First-principles data

interstitial In atom in the vicinity of the a-HfO2/a-In3GaZn2O8 interface, 0.7 Å into a-In3GaZn2O8 from interface 1, q = +3: 5 O neighbours, q = +1: 1 Hf + 3 O + 1 Zn neighbours
functional: HISS
remark: one site in one model; one charge is only metastable; the glass itself may hold the carrier; the same calculation in HSE06 missed its lab check
Et − Ev (+3/+2), a-In3GaZn2O8: 3.46 eV